Relaxed structures from a DFT study of Ge on As's site at the As core of the 90° Shockley partial in BAs (F-43m)

They can include metastable forms and reference structures, such as a clean host or a free molecule. Learned potentials proposed many of the starting structures, and made any amorphous part.

The defect in the dipole's cell (As287B288Ge, charge -1), relaxed in r2SCAN:
576
Lattice="16.5858 -16.6472 0.0114 18.557 16.6472 -0.0169 0 0 13.5337" pbc="T T T"
As 17.326 -14.206 0.023
B 19.239 -13.497 0.022
As 13.288 -11.441 0.016
As 19.153 -11.425 0.016
B 15.239 -10.736 0.017
B 21.069 -10.705 0.011
As 9.282 -8.678 0.016
As 15.204 -8.655 0.013
As 21.041 -8.652 0.008
B 17.162 -7.965 0.012
As 17.181 -5.889 0.012
As 22.988 -5.918 0.003
B 24.93 -5.26 0.02
B 7.256 -5.169 0.01
B 13.265 -5.174 0.008
B 19.144 -5.203 0.009
As 24.971 -3.209 0.029
As 30.636 -3.227 0.006
As 7.189 -3.077 0.002
As 13.343 -3.087 0.009
As 19.226 -3.129 0.009
B 3.212 -2.429 0.024
B 15.357 -2.415 0.009
B 21.198 -2.449 0.001
As 15.574 -0.34 0.023
B 0.984 0.353 0.032
B 17.56 0.351 0.005
As 17.793 2.423 0.009
As 30 2.371 0.011
As 6.491 2.488 0.005
As 12.063 2.554 0.024
B 25.827 3.014 0.035
B 19.783 3.117 0.006
B 31.935 3.131 0.009
B 14 3.178 0.009
As 25.85 5.132 0.016
As 14.076 5.228 0.009
As 19.889 5.193 0.007
B 27.841 5.847 0.005
B 16.02 5.903 0.006
B 21.872 5.875 0.009
As 10.251 7.977 -0.007
As 16.052 7.963 0.006
As 21.905 7.961 0.006
B 12.19 8.639 0.014
B 17.993 8.661 0.003
B 23.875 8.655 0.01
As 12.182 10.678 0.033
As 17.974 10.733 0.002
As 23.858 10.752 0.003
B 14.106 11.373 -0.009
B 19.912 11.433 0.001
As 19.834 13.51 0.001
B 15.933 14.184 -0.008
B 26.901 -2.575 0.113
As 2.986 -0.338 0.065
B 6.742 0.393 0.077
B 11.604 0.57 0.297
As 27.268 -0.584 0.43
B 9.951 0.564 0.991
Ge 29.525 -0.564 1.549
As 9.327 2.54 1.525
B 10.281 -5.123 1.649
As 10.304 -3.005 1.589
B 7.362 5.966 1.642
As 14.403 -14.215 1.71
B 16.33 -13.502 1.713
As 16.236 -11.429 1.708
As 22.04 -11.399 1.692
B 12.257 -10.781 1.707
B 18.172 -10.731 1.706
As 12.237 -8.67 1.699
As 18.138 -8.66 1.703
As 23.931 -8.652 1.678
B 8.291 -7.962 1.709
B 14.213 -7.968 1.706
B 20.079 -7.963 1.701
B 25.872 -8.005 1.695
As 25.873 -5.978 1.705
As 14.231 -5.874 1.706
As 20.097 -5.899 1.7
As 8.29 -5.837 1.696
B 16.214 -5.194 1.705
B 22.046 -5.219 1.696
As 22.115 -3.152 1.698
As 4.242 -3.102 1.717
As 16.296 -3.114 1.708
B 29.7 -2.594 1.703
B 24.065 -2.492 1.712
B 6.198 -2.364 1.729
B 12.388 -2.352 1.682
B 18.286 -2.427 1.7
As 18.482 -0.353 1.692
As 24.24 -0.408 1.682
B 20.484 0.34 1.668
B 33.221 0.344 1.683
B 14.695 0.365 1.725
As 14.899 2.441 1.703
As 20.744 2.41 1.69
As 3.639 2.454 1.707
B 28.878 2.982 1.704
B 16.862 3.126 1.702
B 22.781 3.074 1.692
B 5.516 3.193 1.688
B 11.177 3.307 1.684
As 28.829 5.118 1.694
As 16.964 5.197 1.698
As 22.859 5.166 1.697
As 11.203 5.309 1.693
B 24.861 5.834 1.716
B 13.141 5.936 1.698
B 18.926 5.891 1.697
As 13.158 7.973 1.705
As 18.964 7.968 1.696
As 24.878 7.955 1.702
B 15.09 8.657 1.698
B 20.923 8.663 1.696
As 15.071 10.712 1.698
As 20.908 10.747 1.695
B 16.991 11.422 1.693
B 22.862 11.457 1.696
As 16.913 13.491 1.687
B 18.825 14.201 1.69
As 18.608 16.292 1.697
B 27.799 -5.322 1.756
As 27.807 -3.296 1.792
As 12.729 -0.282 1.767
B 3.963 0.375 1.768
As 26.742 2.309 1.774
As 6.032 -0.266 1.867
B 26.192 0.279 1.92
As 9.846 -0.237 3.027
B 8.349 3.277 3.248
B 9.405 -2.297 3.29
As 32.259 -0.376 3.349
B 23.303 0.301 3.344
B 30.216 0.313 3.316
As 8.33 5.299 3.312
As 17.331 -14.205 3.403
B 19.241 -13.492 3.406
As 13.283 -11.448 3.396
As 19.152 -11.426 3.398
B 15.236 -10.742 3.397
B 21.071 -10.721 3.391
As 9.28 -8.682 3.398
As 15.204 -8.66 3.395
As 21.039 -8.665 3.39
B 11.251 -7.952 3.386
B 17.162 -7.969 3.394
B 22.97 -7.982 3.376
As 17.182 -5.893 3.394
As 22.974 -5.942 3.386
As 11.257 -5.833 3.369
B 24.915 -5.317 3.39
B 13.253 -5.159 3.398
B 19.143 -5.203 3.391
B 7.308 -5.109 3.397
As 24.933 -3.297 3.395
As 30.636 -3.218 3.402
As 13.31 -3.063 3.407
As 19.224 -3.131 3.39
As 7.296 -2.972 3.392
B 3.195 -2.433 3.4
B 15.341 -2.407 3.404
B 21.188 -2.447 3.386
As 21.352 -0.371 3.372
As 2.968 -0.341 3.414
As 15.554 -0.334 3.44
B 0.992 0.355 3.39
B 11.79 0.396 3.442
B 17.565 0.352 3.409
As 17.798 2.424 3.393
As 23.717 2.361 3.413
As 29.966 2.382 3.381
As 12.026 2.482 3.372
As 6.469 2.557 3.393
B 13.975 3.143 3.391
B 19.791 3.115 3.386
B 31.922 3.12 3.378
As 25.845 5.126 3.433
As 14.063 5.208 3.389
As 19.894 5.194 3.386
B 27.841 5.839 3.395
B 16.012 5.89 3.389
B 21.88 5.878 3.387
B 10.25 5.969 3.377
As 10.251 7.993 3.388
As 16.047 7.954 3.388
As 21.914 7.971 3.385
B 12.194 8.638 3.402
B 17.988 8.655 3.387
B 23.89 8.674 3.39
As 12.189 10.669 3.42
As 17.97 10.728 3.384
As 23.886 10.786 3.384
B 14.105 11.379 3.403
B 19.906 11.428 3.384
As 19.826 13.503 3.38
B 15.93 14.183 3.378
B 26.83 -2.597 3.502
B 25.817 3.006 3.474
B 6.924 0.561 3.693
As 26.525 -0.59 3.802
B 8.569 0.557 4.401
As 24.236 -0.564 4.926
As 9.188 2.522 4.926
As 10.291 -3.005 5.04
B 33.222 0.342 5.042
B 7.371 5.955 5.03
As 14.392 -14.22 5.088
B 16.324 -13.508 5.094
As 16.232 -11.434 5.091
As 22.038 -11.39 5.091
B 12.281 -10.748 5.088
B 18.169 -10.736 5.09
As 12.252 -8.654 5.079
As 18.133 -8.665 5.087
As 23.937 -8.652 5.065
B 8.289 -7.966 5.09
B 14.221 -7.959 5.085
B 20.074 -7.972 5.082
B 25.873 -7.986 5.088
As 25.875 -5.956 5.096
As 14.238 -5.872 5.083
As 20.088 -5.912 5.083
As 8.29 -5.843 5.085
B 27.81 -5.305 5.123
B 16.22 -5.193 5.085
B 22.032 -5.242 5.077
B 10.275 -5.124 5.066
As 22.084 -3.192 5.077
As 4.222 -3.121 5.084
As 16.306 -3.117 5.086
B 24.024 -2.578 5.072
B 29.664 -2.505 5.085
B 6.157 -2.368 5.082
B 18.293 -2.426 5.083
B 12.338 -2.347 5.12
As 18.494 -0.352 5.092
As 29.489 -0.406 5.057
B 20.473 0.346 5.072
B 3.844 0.371 5.119
B 14.579 0.372 5.145
As 14.884 2.44 5.091
As 20.732 2.417 5.083
As 3.636 2.46 5.088
B 16.859 3.121 5.083
B 22.75 3.096 5.083
B 28.957 3.091 5.095
B 5.521 3.213 5.09
B 11.127 3.177 5.059
As 11.175 5.236 5.063
As 16.963 5.196 5.081
As 22.849 5.18 5.084
As 28.878 5.176 5.085
B 13.12 5.9 5.082
B 18.927 5.887 5.079
B 24.847 5.857 5.1
As 13.147 7.949 5.089
As 18.964 7.963 5.078
As 24.872 7.965 5.086
B 15.086 8.635 5.082
B 20.922 8.656 5.078
As 15.074 10.688 5.08
As 20.904 10.739 5.074
B 16.991 11.417 5.076
B 22.855 11.444 5.075
As 16.919 13.491 5.068
B 18.834 14.2 5.073
As 18.629 16.293 5.062
As 27.801 -3.272 5.157
As 5.797 -0.286 5.172
As 12.498 -0.258 5.241
As 26.99 2.346 5.164
B 27.535 0.303 5.327
As 8.675 -0.266 6.405
B 9.135 -2.328 6.664
As 21.431 -0.378 6.729
As 32.356 -0.375 6.748
B 23.483 0.302 6.698
B 30.411 0.301 6.721
As 23.755 2.371 6.745
B 8.346 3.257 6.66
As 8.322 5.283 6.716
As 17.328 -14.206 6.789
B 19.24 -13.496 6.789
As 13.287 -11.443 6.783
As 19.154 -11.425 6.782
B 15.239 -10.738 6.784
B 21.07 -10.704 6.777
As 9.282 -8.677 6.784
As 15.204 -8.656 6.78
As 21.042 -8.65 6.775
B 11.256 -7.962 6.768
B 17.162 -7.966 6.779
B 22.978 -7.964 6.76
As 11.271 -5.854 6.75
As 17.181 -5.89 6.779
As 22.989 -5.917 6.77
B 24.934 -5.26 6.786
B 7.256 -5.169 6.776
B 13.264 -5.174 6.775
B 19.144 -5.203 6.776
As 24.967 -3.209 6.796
As 30.641 -3.224 6.761
As 7.189 -3.077 6.769
As 13.342 -3.087 6.776
As 19.226 -3.129 6.776
B 3.213 -2.429 6.79
B 15.357 -2.415 6.776
B 21.198 -2.449 6.767
As 2.989 -0.338 6.832
As 15.574 -0.34 6.79
B 0.988 0.353 6.798
B 6.743 0.394 6.843
B 17.559 0.351 6.771
As 17.793 2.423 6.776
As 29.997 2.374 6.783
As 6.492 2.488 6.772
As 12.063 2.554 6.79
B 25.827 3.013 6.8
B 19.783 3.117 6.773
B 31.938 3.127 6.777
B 14 3.178 6.776
As 25.849 5.133 6.782
As 14.076 5.227 6.776
As 19.889 5.193 6.773
B 27.84 5.848 6.772
B 10.249 5.947 6.752
B 16.02 5.902 6.774
B 21.872 5.875 6.775
As 10.252 7.977 6.76
As 16.053 7.961 6.774
As 21.905 7.961 6.773
B 12.191 8.638 6.782
B 17.993 8.66 6.77
B 23.875 8.655 6.777
As 12.183 10.677 6.799
As 17.975 10.731 6.768
As 23.858 10.752 6.77
B 14.105 11.373 6.764
B 19.913 11.432 6.768
As 19.836 13.509 6.767
B 15.941 14.179 6.76
B 26.909 -2.584 6.875
B 11.604 0.57 7.064
As 27.214 -0.588 7.176
B 9.951 0.564 7.758
As 29.493 -0.555 8.313
As 9.327 2.54 8.292
As 23.933 -8.65 8.445
B 10.281 -5.123 8.416
As 10.304 -3.005 8.356
B 12.387 -2.352 8.449
As 24.239 -0.409 8.448
B 20.484 0.34 8.434
B 7.363 5.967 8.409
As 14.408 -14.216 8.477
B 16.335 -13.502 8.48
As 16.238 -11.429 8.475
As 22.041 -11.397 8.459
B 12.257 -10.782 8.474
B 18.173 -10.731 8.473
As 12.237 -8.671 8.466
As 18.138 -8.66 8.47
B 8.291 -7.961 8.476
B 14.212 -7.968 8.473
B 20.08 -7.963 8.467
B 25.875 -8.003 8.462
As 25.875 -5.974 8.473
As 14.23 -5.874 8.473
As 20.097 -5.899 8.467
As 8.29 -5.836 8.463
B 27.805 -5.319 8.522
B 16.214 -5.194 8.472
B 22.046 -5.219 8.463
As 22.114 -3.152 8.464
As 4.243 -3.103 8.484
As 16.296 -3.114 8.475
B 29.704 -2.582 8.465
B 24.066 -2.492 8.481
B 6.199 -2.364 8.496
B 18.286 -2.427 8.467
As 18.482 -0.354 8.459
As 12.729 -0.282 8.534
B 33.232 0.344 8.45
B 3.966 0.375 8.534
B 14.695 0.365 8.492
As 26.739 2.312 8.542
As 14.899 2.441 8.47
As 20.744 2.41 8.457
As 3.641 2.454 8.473
B 28.874 2.982 8.472
B 16.863 3.125 8.469
B 22.781 3.074 8.459
B 5.518 3.194 8.454
B 11.177 3.306 8.451
As 28.828 5.12 8.462
As 16.965 5.196 8.465
As 22.859 5.166 8.463
As 11.204 5.309 8.46
B 24.86 5.834 8.483
B 13.141 5.936 8.465
B 18.927 5.891 8.464
As 13.159 7.972 8.473
As 18.965 7.967 8.463
As 24.878 7.955 8.469
B 15.09 8.657 8.465
B 20.924 8.662 8.463
As 15.072 10.712 8.465
As 20.909 10.746 8.461
B 16.993 11.419 8.46
B 22.863 11.457 8.462
As 16.918 13.487 8.454
B 18.829 14.199 8.457
As 18.617 16.291 8.464
As 27.8 -3.291 8.567
As 6.034 -0.266 8.634
B 26.195 0.279 8.704
As 9.846 -0.237 9.794
B 8.349 3.277 10.015
B 22.97 -7.981 10.143
As 11.257 -5.833 10.135
B 9.405 -2.297 10.057
As 21.353 -0.371 10.138
As 32.278 -0.383 10.11
B 23.305 0.302 10.112
B 30.231 0.305 10.082
As 29.966 2.381 10.145
As 12.025 2.482 10.139
B 31.926 3.116 10.145
As 8.331 5.299 10.08
B 10.25 5.97 10.143
As 19.827 13.502 10.147
B 15.938 14.181 10.144
As 17.333 -14.205 10.171
B 19.242 -13.492 10.173
As 13.282 -11.45 10.164
As 19.153 -11.426 10.165
B 15.237 -10.744 10.164
B 21.072 -10.721 10.158
As 9.279 -8.681 10.165
As 15.204 -8.661 10.162
As 21.039 -8.665 10.157
B 11.25 -7.952 10.153
B 17.162 -7.969 10.161
As 17.182 -5.893 10.16
As 22.974 -5.942 10.153
B 24.915 -5.316 10.158
B 13.253 -5.159 10.165
B 19.143 -5.203 10.158
B 7.308 -5.108 10.165
As 24.93 -3.297 10.165
As 30.639 -3.207 10.18
As 13.31 -3.063 10.174
As 19.224 -3.131 10.156
As 7.296 -2.972 10.159
B 3.196 -2.433 10.167
B 15.341 -2.407 10.171
B 21.187 -2.447 10.153
As 2.973 -0.34 10.18
As 15.555 -0.334 10.207
B 0.999 0.355 10.156
B 11.79 0.396 10.209
B 17.565 0.352 10.176
As 17.798 2.424 10.16
As 23.717 2.362 10.181
As 6.469 2.557 10.16
B 25.818 3.007 10.246
B 13.975 3.142 10.158
B 19.791 3.115 10.153
As 25.844 5.127 10.2
As 14.063 5.208 10.156
As 19.894 5.194 10.153
B 27.84 5.841 10.162
B 16.012 5.889 10.155
B 21.88 5.878 10.154
As 10.252 7.994 10.155
As 16.047 7.953 10.154
As 21.914 7.971 10.152
B 12.194 8.639 10.168
B 17.989 8.655 10.154
B 23.89 8.674 10.157
As 12.188 10.672 10.19
As 17.971 10.727 10.152
As 23.886 10.786 10.151
B 14.102 11.384 10.164
B 19.907 11.427 10.151
B 26.827 -2.593 10.276
B 6.924 0.562 10.46
As 26.517 -0.588 10.578
B 8.569 0.557 11.168
As 24.23 -0.565 11.698
As 9.188 2.522 11.693
As 12.252 -8.654 11.845
As 23.936 -8.653 11.832
B 20.074 -7.973 11.849
As 20.087 -5.912 11.85
B 22.031 -5.242 11.844
B 10.275 -5.124 11.833
As 22.083 -3.192 11.845
As 10.291 -3.005 11.807
B 24.022 -2.579 11.843
B 6.157 -2.368 11.849
B 18.294 -2.426 11.85
As 29.482 -0.404 11.823
B 20.475 0.346 11.839
B 33.23 0.344 11.813
B 16.859 3.121 11.85
B 11.127 3.177 11.826
As 11.175 5.236 11.83
As 16.963 5.196 11.848
As 28.878 5.175 11.849
B 13.12 5.901 11.848
B 18.927 5.887 11.846
B 7.371 5.955 11.797
As 18.964 7.963 11.845
B 15.086 8.636 11.845
B 20.922 8.656 11.845
As 15.073 10.69 11.845
As 20.904 10.739 11.842
B 16.991 11.418 11.842
B 22.855 11.444 11.842
As 16.919 13.491 11.84
B 18.834 14.2 11.839
As 18.633 16.292 11.824
As 14.393 -14.22 11.857
B 16.325 -13.508 11.86
As 16.232 -11.433 11.858
As 22.038 -11.389 11.858
B 12.281 -10.748 11.855
B 18.169 -10.736 11.857
As 18.133 -8.665 11.854
B 8.289 -7.966 11.858
B 14.221 -7.959 11.852
B 25.873 -7.986 11.855
As 25.874 -5.955 11.865
As 14.238 -5.872 11.85
As 8.29 -5.843 11.852
B 27.808 -5.301 11.892
B 16.22 -5.193 11.852
As 27.798 -3.268 11.933
As 4.222 -3.121 11.852
As 16.306 -3.117 11.853
B 29.661 -2.502 11.86
B 12.338 -2.347 11.887
As 18.495 -0.352 11.858
As 5.797 -0.286 11.939
B 3.844 0.371 11.887
B 14.579 0.372 11.912
As 26.99 2.344 11.933
As 14.884 2.44 11.858
As 20.732 2.417 11.85
As 3.636 2.46 11.855
B 22.751 3.096 11.851
B 28.956 3.09 11.865
B 5.521 3.213 11.857
As 22.849 5.18 11.851
B 24.847 5.857 11.868
As 13.147 7.95 11.855
As 24.872 7.965 11.853
As 12.498 -0.258 12.008
B 27.528 0.3 12.097
As 8.675 -0.266 13.172
B 9.135 -2.328 13.431
B 8.346 3.256 13.427
B 11.256 -7.962 13.535
B 22.976 -7.965 13.527
As 11.272 -5.854 13.517
As 21.431 -0.379 13.497
As 32.344 -0.367 13.507
B 23.482 0.303 13.468
B 30.414 0.315 13.47
As 23.755 2.371 13.512
As 8.322 5.283 13.483
B 10.249 5.947 13.519
